DFT results

Calculations on Ti3Pt [Pm-3n, no. 223] (pressurized to 3 GPa) with r²SCAN yield a N(E) within ~0.2 eV of E_F of 1.159 states/eV per atom. Calculations on Rh2In2Sn [P-3m1, no. 164] (+3% (0001) biaxial strain, out-of-plane dimension fixed) with r²SCAN yield a N(E) within ~0.2 eV of E_F of 0.466 states/eV per atom, an energy relative to the unstrained structure of 30.66 meV/atom and a mean in-plane stress (negative in compression) of 7.836 GPa. Calculations on YNi2Si2 [I4/mmm, no. 139] with r²SCAN+rVV10 yield a N(E) within ~0.2 eV of E_F of 0.584 states/eV per atom. Calculations on NiZnSi [Pmmm, no. 47] (at the lattice parameters of NiZnGa) with DFT-LDA yield a N(E) within ~0.2 eV of E_F of 0.450 states/eV per atom, a ⟨v_F⟩ of 6.249 10⁵ m/s and a largest single-site spin moment (m_max) of 0.000 μ_B. Calculations on La2Pd2Sn [Immm, no. 71] with r²SCAN yield a N(E) within ~0.2 eV of E_F of 0.336 states/eV per atom, an intraband plasma frequency ω_p (isotropic average) of 2.390 eV and a directionally averaged resistivity–mean free path product of 39.55 10⁻¹⁶ Ω m². Calculations on Ti2Ru2C3N [Cmmm, no. 65] with HSE12s yield a N(E) within ~0.2 eV of E_F of 0.384 states/eV per atom. Calculations on CaRu2GeAs [I4mm, no. 107] (at the lattice parameters of SrRu2GeAs) with GGA-PBEsol yield a N(E) within ~0.2 eV of E_F of 0.573 states/eV per atom, an intraband plasma frequency ω_p (isotropic average) of 3.700 eV, a bare in-plane plasma frequency ω_p,ab of 3.442 eV, an intraband plasma frequency ω_p (E ∥ c) of 4.169 eV, a directionally averaged resistivity–mean free path product of 15.99 10⁻¹⁶ Ω m² and a (ρλ)_ab of 18.24 10⁻¹⁶ Ω m². With rMS-RPBEl, we obtain for TaMo2 [P4/mmm, no. 123] a N(E) within ~0.2 eV of E_F of 0.460 states/eV per atom. Calculations on Ag3SeF2 [Immm, no. 71] with r²SCAN yield a N(E) within ~0.2 eV of E_F of 0.247 states/eV per atom. Calculations on TiCu3Al2 [P4/mmm, no. 123] with GGA-PBEsol yield a N(E) within ~0.2 eV of E_F of 0.415 states/eV per atom, an electron spin polarization in an energy window around E_F of -2.53 % and a largest single-site spin moment (m_max) of 0.570 μ_B. Calculations on CdMn2NAs [Cmcm, no. 63] with SOGGA yield a N(E) within ~0.2 eV of E_F of 0.499 states/eV per atom and a largest single-site spin moment (m_max) of 1.913 μ_B. Calculations on Ru7Rh [Cmm2, no. 35] with TM yield a N(E) within ~0.2 eV of E_F of 0.840 states/eV per atom.